Simulation summary

Formula, Space group, Case, Theory, Remark, Result
β-silicon nitride, "P63/m, #176", "Ge replacing Si, charge -1, spin 1/2, about Cs symmetry, nucleus: N with 3 Si at 1.74 Å, 3.0 Å from the atom with the most spin", PBEsol on HSE06 geometries, this charge is never the stable one, ¹⁴N isotropic hyperfine coupling constant 2.58 MHz; ¹⁴N anisotropic hyperfine constant b (A∥ = a + 2b) 0.66 MHz; quadrupolar coupling constant C_Q for nitrogen-14 -2.10 MHz; Voronoi spin population of the atom 0.029 electrons
wurtzite GaN, P63mc, "Ge on Ga's site next to a vacancy of Ga, charge +1, spin 3/2, about C1 symmetry, nucleus: N with 3 Ga at 1.92 to 1.94 Å, 3.6 Å from the atom with the most spin, mean of 2 alike", r2SCAN on HSE06 geometries, the ground state is unsure; in a test radical the isotropic part was over 25% off the all-electron value, ¹⁴N isotropic hyperfine coupling constant 20.0 MHz; ¹⁴N anisotropic hyperfine constant b (A∥ = a + 2b) 12.4 MHz
wurtzite aluminum nitride, -, "C replacing Al, charge -2, spin 1/2, about Cs symmetry, nucleus: N with 1 C at 1.53 Å and 3 Al at 1.88 to 1.95 Å, 1.53 Å from the atom with the most spin, mean of 2 alike", DD-PBE0 on HSE06 geometries, this charge is never the stable one, ¹⁴N isotropic hyperfine coupling constant 0.77 MHz; ¹⁴N anisotropic hyperfine constant b (A∥ = a + 2b) 3.24 MHz; quadrupolar coupling constant C_Q for nitrogen-14 2.81 MHz; Voronoi spin population of the atom 0.059 electrons